Computed values

At the RPBE ΔSCF on r²SCAN+rVV10 geometries level, a surface Ru atom (bonded to 6 Al and 4 Ru, and to C and O of the adsorbate; 0.1 Å above the adsorbate-free surface's top heavy atom) beside intact adsorbed CF3COOH on clean RuAl(110) slab (1.00 nm⁻² coverage) (remark: its lab check passed, but had no case like this) shows a ΔBE(Ru 3d5/2) vs. the substrate peak of 0.50 eV.